First-principles data

We ran r2SCAN+U on tetragonal LaVO4 in I41/amd and found that its density is 4.62 g/cm^3 and its energy relative to competing phases is -170 meV per atom.
We ran r²SCAN on the (100) face of B37N35 in P1, #1 and found that its surface energy per unit area is 1.44 J/m².
When the (210) face of Co-Al compound CoAl3 in Pnma, #62 (spin polarization neglected) is calculated with r²SCAN, the surface energy per unit area is 1.78 J/m².
When a neutral oxygen vacancy defect in FeGa7BAs9O36 in C2, #5 is calculated with r2SCAN+U, the change in net magnetic moment per vacancy is 0.00 μB.
We ran HSE06, as a correction to r2SCAN+rVV10 on the (001) face of R-niobium pentoxide and found that its ionisation energy calculated with HSE06 is 9.37 eV and its electron affinity (EA) from the HSE06 hybrid functional is 5.76 eV. As measured, Nb2O5 (phase not stated) has an ionisation energy of 7.79 eV and an electron affinity of 4.25 eV.
When the Mn-Ir compound Mn3Ir5 in Cmmm, #65 is calculated with r²SCAN, the energy cost of the most favourable interchange of two atoms of different species is -0.07 eV.
When cadmium hydroxyfluoride in P212121, #19 is calculated with r²SCAN, the volume is 11.5 Å³/atom.
When LiGdCu8Cd2Sn4Se4S12 in Pm is calculated with r²SCAN (remark: the magnetic order is undecided), the net magnetic moment μ is 0.22 μB/atom.